First-principles data

niobium (Nb) [Im-3m, #229], H interstitial migration, highest-energy TS for 3D migration, H neighbors: 5 Nb by DFT-r2SCAN => shortest H-Nb distance 1.88 Å, distance of H from the nearest ideal Nb site 1.74 Å, length of H's hop 1.17 Å
niobium carbide (NbC) [Fm-3m, #225], H bound to the C vacancy, H coordinated by 6 Nb by DFT-r2SCAN => shortest H-Nb distance 2.36 Å, distance of H from the nearest ideal C site (a vacated one) 0.00 Å